DFT results

[HSE06 with spin–orbit coupling] AuRhS2 (R-3m), electrons in the conduction band: Seebeck coefficient at 300 K (doping 1e+18 per cm³) = -529 μV/K, Seebeck coefficient at 300 K (doping 1e+19 per cm³) = -333 μV/K, Seebeck coefficient at 300 K (doping 1e+20 per cm³) = -152 μV/K, Seebeck coefficient at 300 K (doping 1e+21 per cm³) = -43 μV/K